Crystal & Symmetry & Method & Energy of formation [eV/atom] \\
\hline
Sn2Ge2Si3 & R3m & r2SCAN & 0.1 \\